A 2D sheet of ordered W<sub>0.5</sub>Mo<sub>0.5</sub>Se<sub>2</sub> (ΔL/L<sub>0</sub> = +1.5% along the in-plane direction orthogonal to a shortest lattice vector, other dimensions clamped) was studied in PBEsol, where its ⟨d<sub>NN</sub>⟩ equals 2.523 Å, its thickness between the outermost atoms equals 3.322 Å, its minimum first-shell distance around Se equals 2.520 Å and its longest Se bond length in the first coordination shell equals 2.535 Å.

Within r2SCAN, GaAlB<sub>2</sub>N<sub>4</sub> (space group Cm) (-3% biaxial strain parallel to (100), zero out-of-plane strain) is found to have a ⟨d<sub>NN</sub>⟩ of 1.637 Å, a minimum first-shell distance around Ga of 1.822 Å and a longest Ga bond length in the first coordination shell of 1.884 Å.

Within PBE, a sheet of GaTe (-0.75% biaxial strain in its plane) is found to have a ⟨d<sub>NN</sub>⟩ of 2.583 Å, a thickness between the outermost atoms of 5.052 Å, a minimum first-shell distance around Te of 2.694 Å and a longest Te bond length in the first coordination shell of 2.694 Å.

Within PBEsol, MnRu<sub>3</sub> (space group P4/mmm) (with the lattice vectors of MnFe<sub>3</sub>) is found to have a ⟨d<sub>NN</sub>⟩ of 2.369 Å and an average Ru-site bond length (8 nearest neighbors) of 2.437 Å.

ordered Ge<sub>0.625</sub>Si<sub>0.375</sub> (space group Pmm2) (+1.5% [100] uniaxial strain, lateral dimensions fixed) was studied in r2SCAN, where its ⟨d<sub>NN</sub>⟩ equals 2.412 Å, its minimum first-shell distance around Ge equals 2.402 Å and its longest Ge bond length in the first coordination shell equals 2.458 Å.

TaNb5N6 (space group P-62m) (+1.6% biaxial strain in the (0001) plane, other dimensions held) was studied in PBEsol, where its ⟨d<sub>NN</sub>⟩ equals 2.206 Å, its minimum first-shell distance around Ta equals 2.199 Å and its longest Ta bond length in the first coordination shell equals 2.199 Å.

Within PBE+D3(BJ), ordered WSe<sub>1.25</sub>S<sub>0.75</sub> (space group Cm) (-3.6% biaxial strain parallel to (100), zero out-of-plane strain) is found to have a ⟨d<sub>NN</sub>⟩ of 2.437 Å, a minimum first-shell distance around W of 2.380 Å and a longest W bond length in the first coordination shell of 2.519 Å.

PbSiCSn (space group R3m) (+0.75% shear strain between [1-100] and [0001]) was studied in r²SCAN+rVV10, where its ⟨d<sub>NN</sub>⟩ equals 2.229 Å, its minimum first-shell distance around C equals 1.904 Å and its longest C bond length in the first coordination shell equals 1.905 Å.

V<sub>2</sub>S<sub>2</sub>SeTe (space group P3m1) (with the lattice vectors of Mo<sub>2</sub>S<sub>2</sub>SeTe) was studied in PBE+D3(BJ), where its ⟨d<sub>NN</sub>⟩ equals 2.458 Å and its average V-site bond length (6 nearest neighbors) equals 2.479 Å.

Within PBE, Ba2RuTaO6 (space group P4/mmm) (+3% biaxial strain in the (001) plane, other dimensions held) is found to have a ⟨d<sub>NN</sub>⟩ of 2.206 Å, a minimum first-shell distance around Ru of 2.104 Å and a longest Ru bond length in the first coordination shell of 2.109 Å.

CaSnO<sub>3</sub> (space group Pm-3m) (with the lattice vectors of PbSnO<sub>3</sub>) was studied in PBE, where its ⟨d<sub>NN</sub>⟩ equals 2.234 Å and its average Ca-site bond length (12 nearest neighbors) equals 2.918 Å.

Within PBE, LaCeNiO<sub>4</sub> (space group I4mm) (+3% biaxial strain parallel to (001), zero out-of-plane strain) is found to have a ⟨d<sub>NN</sub>⟩ of 2.104 Å, a minimum first-shell distance around O of 1.930 Å and a longest O bond length in the first coordination shell of 2.382 Å.

Li2BeSiO4 (space group Pc) (+2.25% uniaxial strain along [010], other dimensions held) was studied in PBEsol, where its ⟨d<sub>NN</sub>⟩ equals 1.723 Å, its minimum first-shell distance around O equals 1.642 Å and its longest O bond length in the first coordination shell equals 1.678 Å.

Within PBE, ordered NiSe<sub>0.5</sub>Te<sub>0.5</sub> (space group P-3m1) (with the lattice vectors of Cr<sub>2</sub>SeTe) is found to have a ⟨d<sub>NN</sub>⟩ of 2.515 Å and a mean first-shell distance at the Ni site of 2.823 Å.

Ta2NbN3 (space group P-6) (+2% biaxial strain in the (10-10) plane, other dimensions held) was studied in PBEsol, where its ⟨d<sub>NN</sub>⟩ equals 2.090 Å, its minimum first-shell distance around Nb equals 2.194 Å and its longest Nb bond length in the first coordination shell equals 2.208 Å.

trigonal HfMoSe3Te (space group No. 156) (+2.25% shear strain between [11-20] and [0001]) was studied in r²SCAN+rVV10, where its ⟨d<sub>NN</sub>⟩ equals 2.637 Å, its minimum first-shell distance around Te equals 2.871 Å and its longest Te bond length in the first coordination shell equals 2.879 Å.